Compound & Symmetry & Method & Density ρ [g/cm3] & E_hull (compound itself excluded from the hull) [meV atom⁻¹] & Cohesion energy [eV per atom] & D(E_F) [per eV per atom] \\
\hline
trigonal Ni3Sr6N & P-3m1 & r2SCAN & 3.68 & 4 & 3.15 & 0.59 \\